At the LAK level, orthorhombic Rh5Si3 (Pbam) (r2SCAN structure, axes c < a < b) shows a resistivity–mean free path product for transport along a, constant-λ approximation of 16.4 ×10⁻¹⁶ Ω m², a ρ₀λ product along b (constant mean free path approximation) of 27.5 ×10⁻¹⁶ Ω m², a ρ₀λ product along c (constant mean free path approximation) of 16.1 ×10⁻¹⁶ Ω m² and a resistivity × mean free path (constant MFP, based on direction-averaged conductivity) of 18.8 ×10⁻¹⁶ Ω m².
At the r2SCAN+rVV10 level, the reaction Hf(NMe2)4 → Hf(NMe2)3* + NMe2* (Hf(NMe2)4 = tetrakis(dimethylamido)hafnium) at a full inhibitor layer of benzotriazole (bound by benzotriazole → C6H5N3*; 1.9 per nm²) on bare Ru(0001) (1.57 nm² cell) (remark: not checked against measurements; an unconfirmed saddle) shows an apparent activation energy relative to the separated reactants of -0.79 eV, a transition-state energy relative to the adsorbed state of 0.61 eV and a ΔE‡ shift of the TS level by the inhibitor (inhibited − uninhibited, best site on each) of 2.40 eV.